Computed values

According to r2SCAN, Li2TcI6 [P-31m, No. 162] has a bulk modulus of 20 GPa.
At the r²SCAN+rVV10 level, GeSb2Se7 [P-1, No. 2] shows a volume of 29.1 Å³/atom.
According to r²SCAN+rVV10, Cr2SiOSe4 [C2/m, No. 12] has a volume of 20.9 Å³/atom.
According to LDA, by a search for non-collinear orders, Mn3Pd [P6_3/mmc, No. 194] has a net moment with spins free to turn of 0.00 μB per formula unit.